Calculated properties

| formula | case | functional | remark | reaction energy per additional molecule as coverage goes from 3.75 to 4.28 nm⁻² (negative if favourable) [eV] | reaction energy per additional molecule as coverage goes from 4.28 to 5.00 nm⁻² (negative if favourable) [eV] |
|---|---|---|---|---|---|
| Pt(111) (clean surface) | ordered monolayer of the carboxylic acid C7H6O2 (R-COOH → RCOO* + ½ H2, R = phenyl) | rev-vdW-DF2 | not checked against measurements; a small difference, which magnifies errors | -1.1 | -0.8 |